With revPBE, we obtain for AuAgIn (P6_3/mmc) (remark: doubtful: it includes the strain energy of another functional's geometry) a formation energy per atom of 0.02 eV atom⁻¹.
With optB88-vdW, we obtain for Sn4Se5Te3 (Cm) a formation energy per atom of -0.15 eV atom⁻¹.
Calculations on Nb3AsP2 (Cm) (Cm order with 50% unlike pairs) with PBE yield a formation energy per atom of -0.90 eV atom⁻¹.
Calculations on Ba3ZrOsO7 (I4mm) with r2SCAN+rVV10 (remark: doubtful: it includes the strain energy of another functional's geometry) yield a formation energy per atom of -2.84 eV atom⁻¹.
With PBE, we obtain for WAu (Pm-3m) a formation energy per atom of 0.84 eV atom⁻¹.
With MACE-MPA-0 (machine-learned potential), we obtain for Mg2Zn2SSeTe2 (P4mm) (remark: doubtful: it includes the strain energy of another functional's geometry) a formation energy per atom of -0.67 eV atom⁻¹.
Calculations on Hg2PI (R3m) with PBE+D3 (remark: doubtful: it includes the strain energy of another functional's geometry) yield a formation energy per atom of -0.10 eV atom⁻¹.
With WC, we obtain for KLaNb2Se6 (P4/mmm) (remark: doubtful: it includes the strain energy of another functional's geometry) a formation energy per atom of -0.99 eV atom⁻¹.
With SCAN, we obtain for Pd2Ag7Cu3Sn4 (Pm) (remark: doubtful: it includes the strain energy of another functional's geometry) a formation energy per atom of -0.04 eV atom⁻¹.
Calculations on Tc2Al (I4/mmm) with PET-OMat-S (machine-learned potential) yield a formation energy per atom of -0.40 eV atom⁻¹.
Calculations on PtPdGeSi (Pm) with PBE (remark: doubtful: it includes the strain energy of another functional's geometry) yield a formation energy per atom of -0.52 eV atom⁻¹.
Calculations on InCu7O4 (C2/m) with PBE (remark: doubtful: it includes the strain energy of another functional's geometry) yield a formation energy per atom of -0.41 eV atom⁻¹.